Compound & Symmetry & Method & Density of electronic states g(E) within roughly 0.2 eV on either side of the Fermi level [states/eV per atom] \\
\hline
TiGe & #194 & DFT (PBEsol) & 0.301 \\